Calculated properties

With r2SCAN meta-GGA, we obtain for an oxygen self-interstitial next to a titanium-for-hafnium substitution (O_i–Ti_Hf) in monoclinic HfO2 (charge -2, on the O site with 3 Hf at 2.04 to 2.14 Å, atom: Hf with 8 O at 2.05 to 2.37 Å, 1.9 Å from the defect) a ground-state Bader charge of Hf of 2.63 e and a Δq_Bader(Hf) relative to the pristine bulk of -0.02 e.